Calculated properties

Compound, Symmetry, System, Method, Result
Ag₆Cu₅Al, No. 38, "Vac_{Cu}⁰ center (next to 4 Ag and 8 Cu), periodic cell with 36 atoms", r2SCAN, density of states within about 0.4 eV of the Fermi level 0.297 states/eV per atom
hexagonal WSi2, P6222, "Rh substituting for W, 1 in 9", r²SCAN+rVV10, substitution energy 1.1 eV
TaMn4Ga, F-43m, "neutral Ga vacancy, 24-atom cell, from the pure elements", r2SCAN, formation energy 3.7 eV
Li2UMo2O10, P-1, "neutral O vacancy (site 4 of 5), 30-atom cell", HSEsol, calculated widest gap near the Fermi level 3.062 eV; calculated gap between filled and empty levels 1.530 eV